the gas-phase dissociation HfEt(NMe2)2⁺ (rearranged) → Hf(NMe2)2 + C2H5⁺ was studied in ωB97M-V//ωB97X-D3(BJ) (remark: not checked against measurements), where its fragmentation energy at 0 K equals 5.38 eV. An O atom (neighbours Ga at 1.85 Å (which has 4 O), Ga at 1.88 Å (4 O), In at 2.12 Å (6 O); 2.48 Å from the defect) at an O vacancy (charge +1; the missing O was bonded to 1 In and 2 Ga; nearest metals In at 2.0 Å, Ga at 2.0 Å, Ga at 3.1 Å, Ga at 3.1 Å and Ga at 3.5 Å) in indium gallium oxide (amorphous, 1 In per 5 Ga) was studied in DFT-r2SCAN (remark: not checked against measurements; a learned potential made the glass; this form is never the stable one in HSE06), where its ¹⁷O isotropic hyperfine coupling constant equals -45.2 MHz, its oxygen-17 principal hyperfine parameter A of smallest magnitude equals -36.4 MHz, its intermediate-magnitude ¹⁷O A-tensor principal component equals -36.4 MHz and its largest-magnitude principal value of the ¹⁷O hyperfine tensor equals -62.9 MHz. Within optB88-vdW//rev-vdW-DF2, HMe-amd adsorbed on Sc/Si-terminated ScSi(010) (axes c < a < b) (HMe-amd: N,N'-dimethylacetamidine) (remark: the same calculation in rev-vdW-DF2 missed its lab check; the program warned about an electronic state) is found to have an adsorption energy E<sub>ads</sub> (negative = bound) of -1.81 eV and a formation energy relative to CH<sub>4</sub>(g), NH<sub>3</sub>(g) and H<sub>2</sub>(g) of 2.68 eV. gaseous AsCl2Br (name: bromodichloroarsine) was studied in ωB97X-D3(BJ), where its mode 1 harmonic frequency (6 modes sorted low to high) equals 130 cm^-1, its mode 2 harmonic frequency (6 modes sorted low to high) equals 143 cm^-1, its mode 3 harmonic frequency (6 modes sorted low to high) equals 184 cm^-1, its mode 4 harmonic frequency (6 modes sorted low to high) equals 314 cm^-1, its mode 5 harmonic frequency (6 modes sorted low to high) equals 415 cm^-1 and its mode 6 harmonic frequency (6 modes sorted low to high) equals 432 cm^-1. Within DFT-HSE06, the aluminum–nitrogen complex (Al<sub>Hf</sub>–N<sub>O</sub>) in m-hafnium(IV) oxide (charge -1, spin 1/2, on the O site with 3 Hf at a mean 2.08 Å, about C1 symmetry, nucleus: O with 4 Hf at 2.12 to 2.27 Å, 3.03 Å from the atom with the most spin) (remark: this charge is never the stable one) is found to have an oxygen-17 hyperfine interaction tensor eigenvalue closest to zero of -2.92 MHz, a ¹⁷O principal hyperfine coupling constant (middle by magnitude) of -2.96 MHz, a largest-magnitude principal value of the ¹⁷O hyperfine tensor of -9.30 MHz and an A<sub>iso</sub>^core(¹⁷O) of 1.47 MHz. a regular Al-O bond near the interface of amorphous Al2O3 on bixbyite In2O3(001) (0.4 Å into the amorphous Al2O3 from interface 1, total charge 0, reaction: Al-O + H2O → Al-OH + H-O) was studied in HISS + transition-state theory with a kT/h prefactor (remark: one path at one site in one model; the bonds that change differ from those named; an end point may not be fully relaxed; not checked against measurements), where its log10 of the reverse-reaction rate per second with zero-point vibrational energy correction, 125 °C equals 2.7 and its log10 of the reverse-reaction rate per second with zero-point vibrational energy correction, 400 °C equals 7.1. the gas-phase dissociative ionization e⁻ + FeCpH(CO)2 → FeCp(CO)2 + H⁺ + 2 e⁻ was studied in PBE0-D3(BJ)//ωB97X-D3(BJ) (remark: not checked against measurements), where its thermodynamic threshold energy at 0 K equals 16.11 eV. Measurements on MoSi2 (I4/mmm) find a work function of 4.5 eV. The (211) surface of MoSi2 (space group I4/mmm) (outer planes as cut: Si/Si/Mo/Si at depths of 0.0/0.5/0.9/1.4 Å, axes: 3.2 × 3.2 × 7.9 Å) was studied in rev-vdW-DF2 (remark: not checked against measurements), where its work function φ equals 5.2 eV. A Ga atom (bonded to 4 O; 3.46 Å from the defect) at an O vacancy (charge +2; the missing O was bonded to 2 In and 1 Ga; nearest metals In at 2.2 Å, In at 2.2 Å, Ga at 2.3 Å, Ga at 3.5 Å and Ga at 3.5 Å) in indium gallium oxide (amorphous, 1 In per 1 Ga) was studied in LAK on r2SCAN geometries (remark: such values missed their lab check; a learned potential made the glass), where its ⁷¹Ga quadrupolar coupling constant C_Q equals 17.5 MHz. gaseous IrH(PF3)2⁺ (cation of: hydridobis(trifluorophosphine)iridium) was studied in ωB97M-V//ωB97X-D3(BJ), where its ground-state multiplicity equals 2. Within transition-state theory on RPBE, a single Co adatom at an A step (with a square microfacet) of Co(0001) (remark: the same calculation in r2SCAN+rVV10 missed its lab check on barriers) is found to have a hopping rate per path along the step edge, at its foot, at 25 °C of 770000 s⁻¹, a hopping rate per path along the step edge, at its foot, at 100 °C of 1.8e+07 s⁻¹, a hopping rate per path along the step edge, at its foot, at 250 °C of 6.2e+08 s⁻¹ and a hopping rate per path along the step edge, at its foot, at 400 °C of 4.5e+09 s⁻¹. Within r2SCAN+rVV10, InMe3 adsorbed on TiN(111), with a full layer of NH in the places of the next N (molecular adsorbate, areal density 1.08 nm⁻²) (remark: an idealized termination) is found to have a distortion energy of the surface on adsorption of 0.39 eV, an adsorbate distortion energy of 0.31 eV, an interaction energy between the distorted adsorbate and distorted surface of -1.44 eV and a non-local dispersion part of the adsorption energy of -0.46 eV. Within r2SCAN-D4//ωB97X-D3(BJ), the gas-phase dissociative electron attachment e⁻ + GaMe(NHtBu) → GaMe + NHtBu⁻ (remark: not checked against measurements) is found to have a thermodynamic threshold energy at 0 K of 1.28 eV. Within DFT-r2SCAN, an O atom (bonded to 1 In and 3 Zn; 3.03 Å from the defect) at an O vacancy (charge 0; the missing O was bonded to 1 In and 3 Zn; nearest metals In at 1.5 Å, Zn at 1.7 Å, Zn at 2.4 Å, Zn at 2.4 Å and In at 3.4 Å) in indium zinc oxide (amorphous, 1 In per 1 Zn) (remark: not checked against measurements; a learned potential made the glass; with the core hole its sign may differ) is found to have an initial-state ΔBE(O 1s) vs. the O mean in the defect-free film of 0.24 eV and an O 1s BE shift (initial state only, same atom, defective minus pristine) of 0.19 eV. Within DFT (LDA), a perovskite-type SrTiO<sub>3</sub>/LaAlO<sub>3</sub> superlattice with (001) interfaces (1 and 1 cation planes in turn, stress-free, space group P4bm, pseudocubic axes a ≤ b, single domain at 0 K and fixed strain) (remark: the same calculation in r2SCAN+rVV10 missed its lab check; omits the quantum motion that keeps real SrTiO3 non-polar) is found to have a directionally averaged static relative permittivity ε<sub>r</sub> of 49.3, a static k value (out of plane) of 26.0, an a-axis static dielectric constant of 61.0, an ε<sub>b</sub>(0) of 61.0 and a static dielectric tensor component ε<sub>cc</sub> of 26.0. An oxygen interstitial defect (O<sub>i</sub>) in zinc-blende Ge<sub>0.5</sub>Si<sub>0.5</sub> (ordered host, defect in charge state 0) was studied in HSE06 (partly with r2SCAN force constants) + T-matrix and Boltzmann transport (remark: the same calculation in r2SCAN missed its lab check; from a small supercell, whose images affect the defect strongly; the real, disordered material conducts heat much less well; rough, as an atom is too loosely held to be harmonic), where its k<sub>L</sub> (300 K, defect conc. 1e17 cm⁻³) equals 132 W/m-K, its lattice thermal conductivity at room temperature for a defect concentration of 1 × 10¹⁸ cm⁻³ equals 130 W/m-K, its k<sub>L</sub> (300 K, defect conc. 1e19 cm⁻³) equals 114 W/m-K, its lattice contribution to the thermal conductivity at room temperature with 1 × 10²⁰ defects per cm³ equals 66.4 W/m-K and its phononic thermal conductivity at room temperature with 1 × 10²¹ defects per cubic centimetre equals 25.2 W/m-K. Within PBE0-D3(BJ), gaseous Zn(iPr-amd)(C2H5) (iPr-amd: N,N'-diisopropylacetamidinate) is found to have a Zn-L bond length (L = C donor atom, central Zn) of 1.945 Å, a d<sub>min</sub>(Zn-N), centre to ligand of 2.012 Å, a longest Zn–N distance, centre to ligand of 2.045 Å, an IAO partial charge of the central Zn atom of 1.27 e and an atoms-in-molecules (AIM) charge of the central Zn of 0.99 e. the reaction PtOCl₂(g) + e⁻ → PtCl₂⁺(g) + O(g) + 2e⁻ was studied in r2SCAN-D4//ωB97X-D3(BJ) (remark: not checked against measurements; a ground state's spin is unsure), where its thermodynamic threshold energy at 0 K equals 13.38 eV. Within ωB97M-V/SMD//B3LYP-D4 with 12 explicit outer waters, the loss of H⁺ from C<sub>3</sub>H<sub>7</sub>NO<sub>2</sub>S to give C<sub>3</sub>H<sub>6</sub>NO<sub>2</sub>S⁻ in water (ligand, in any protonation state: L-cysteinate) (remark: the method's mean absolute error on like measurements is 1.1 log units) is found to have a pK_a at 25 °C of 7.9 and a standard free energy of reaction (ΔG°_r, 25 °C) of 45.1 kJ/mol. Within r2SCAN+rVV10//rev-vdW-DF2, the reaction SiBr3* → SiBr2* + Br* on Mo(110) (remark: not checked against measurements) is found to have an energy change of the surface reaction, each species adsorbed on its own of -2.22 eV. A titanium interstitial defect (Ti<sub>i</sub>) in beta-trisilicon tetranitride (space group P6<sub>3</sub>/m, hexagonal) (charge +2, spin 1, about S6 symmetry, nucleus: N with 3 Si at 1.70 to 1.73 Å, 4.47 Å from the atom with the most spin, mean of 6 alike) was studied in PBEsol on HSE06 geometries, where its ¹⁴N isotropic hyperfine coupling constant equals 0.46 MHz, its nitrogen-14 anisotropic hyperfine parameter (A∥ − a)/2 equals 0.12 MHz, its ¹⁴N NQCC equals -2.22 MHz and its site spin magnetisation (Voronoi-cell integration) equals 0.002 electrons. Within r2SCAN+rVV10, tetrakis(dimethylamido)molybdenum adsorbed on a full inhibitor layer of acetic acid (bound by AcOH → C2H3O2* + ½ H2; 7.4 per nm²), less one molecule per cell, on bare W(110) (1.48 nm² cell) (remark: not checked against measurements) is found to have a molecular ΔE<sub>ads</sub> (negative for binding) of -0.47 eV. Within scalar-relativistic MP2, an isolated pair of neutral Rh and In atoms (lowest electronic state found, relative to the separate atoms) (remark: not checked against measurements) is found to have an interatomic potential at 1.5 Å of 24.98 eV, an interatomic potential at 1.6 Å of 14.48 eV, an interatomic potential at 1.8 Å of 3.176 eV, an interatomic potential at 2 Å of -1.431 eV and an interatomic potential at 2.2 Å of -2.161 eV. Within ωB97M-V/SMD//B3LYP-D4, the aqueous oxidation of the Si-C bond of Si(OH)3-CH3 (a cluster model of a low-k organosilicate) by peracetic acid (extra explicit H2O: 3, etchant: 1 mol/L, reaction type: multistep oxidation) (remark: this method missed its lab check) is found to have a ΔG(separated reactants → reactant complex) at 25 °C of 15.2 kJ/mol, a first transition-state free energy referenced to the reactants at infinite separation (silicon–oxygen bond formation, 25 °C) of 99.2 kJ/mol, a relative Gibbs energy of the intermediate adduct (25 °C, separated reactants taken as zero) of 91.5 kJ/mol and a relative free energy of the product complex (PC) at 25 °C, with the sum of the isolated reactants set to zero of -322.5 kJ/mol. An N atom (bonded to 3 Si at 1.75 to 1.79 Å; 1.8 Å from the defect's centre; 1.3 Å into the amorphous Si3N4 from the interface) at a Si dangling bond (backed by three N) (charge 0; spin moment 1 μB; 2.4 Å into the amorphous Si3N4 from the interface) in a stack of SiO2 on Si3N4 (model 2) was studied in HSE06 ΔSCF (remark: atoms' shifts narrowly missed their lab check; one small model of the interface; the mean of any spin-split line), where its N 1s XPS peak shift toward higher binding energy from the average position inside the amorphous Si<sub>3</sub>N<sub>4</sub> before the defect is introduced equals 0.32 eV. the gas-phase electron-impact dissociative ionization e + BCl<sub>2</sub>(PH<sub>3</sub>) → BCl(PH<sub>3</sub>)⁺ + Cl + 2e was studied in r2SCAN-D4//ωB97X-D3(BJ) (remark: not checked against measurements), where its thermodynamic threshold energy at 0 K equals 11.36 eV. L12 ScGa<sub>3</sub> (after r2SCAN structural relaxation) was studied in r2SCAN+SOC, where its average Fermi velocity equals 9.41 ×10⁵ m/s. Within r2SCAN+rVV10, Hf<sub>0.5</sub>Zr<sub>0.5</sub>O<sub>2</sub> in the tetragonal P42/nmc structure with Ca replacing 6.25% of the cations, charge-balanced by vacancies on 3.12% of the O sites (polar-phase (111) in-plane lattice, ε<sub>∥</sub> = -2%, this phase in its lowest-energy epitaxial orientation, single quasirandom Hf<sub>15</sub>Zr<sub>15</sub>Ca<sub>2</sub>O<sub>62</sub> supercell) (remark: the tetragonal cell is distorted, and is tetragonal only on average) is found to have an effective coordination of O atoms of 3.5 and a mean bond length of oxygen atoms of 2.140 Å. Within PBE0-D3(BJ)//ωB97X-D3(BJ), the initial complex of AlF<sub>3</sub> with SiH<sub>2</sub>I<sub>2</sub> on the gas-phase ligand-exchange pathway to AlF<sub>2</sub>I + SiH<sub>2</sub>FI (spin multiplicity 1) (remark: not checked against measurements) is found to have an enthalpy at 298 K with respect to the infinitely separated reactants of -57.7 kJ/mol. The arsenic–germanium complex (As<sub>Si</sub>–Ge<sub>Si</sub>) in α-quartz silicon(IV) oxide (charge 0, spin 1/2, about C1 symmetry, nucleus: As with 4 O at 1.73 to 1.86 Å, part of the defect and with the most spin) was studied in DFT-HSE06 (remark: this charge is never the stable one; the isotropic part lacks core polarization; in a test radical the isotropic part was over 25% off the all-electron value), where its ⁷⁵As principal hyperfine coupling constant of smallest magnitude equals 3792 MHz, its intermediate-magnitude principal value of the ⁷⁵As hyperfine tensor equals 3849 MHz and its principal HFCC A(⁷⁵As), greatest in magnitude equals 4061 MHz. Within r2SCAN+rVV10, a 3-layer stack of MoSe2 in AbA CaC AcA stacking (sites lettered from the bottom, anions in capitals) is found to have a vertical distance between the adjacent surface atomic planes of layers 1 and 2, counted from the bottom of 3.248 Å and a vertical distance between the adjacent surface atomic planes of layers 2 and 3, counted from the bottom of 3.249 Å. the gas-phase dissociative electron attachment e⁻ + InMe2(Me-amd) → InMe2⁻ + Me-amd (Me-amd: N,N'-dimethylacetamidinato) was studied in B2GP-PLYP-D3(BJ)//ωB97X-D3(BJ) (remark: not checked against measurements), where its thermodynamic threshold energy at 0 K equals 2.55 eV.